According to B3LYP-D4/C-PCM, the second intermediate of Si-O bond cleavage by F⁻ in water, computed on the Si(OSiH3)F2-OSiH3 cluster model of SiO2 (6 further explicit waters, etchant at 1 mol/L, associative path; at this point: adduct) has a Si–O(leaving group) distance of 1.748 Å. At the B3LYP-D4/C-PCM level, the second transition state in the aqueous cleavage of the Si-O bond of Si(OH)2-O in the ring Si(OH)2O(SiH2O) (a cluster model of strained SiO2) by F⁻ with NH4⁺ (3 further explicit waters, etchant at 1 mol/L, its parts already together, associative path; at this point: Si-O breaks) shows a Si–O(leaving group) distance of 2.090 Å and an absolute value of the imaginary frequency of 126 cm-1.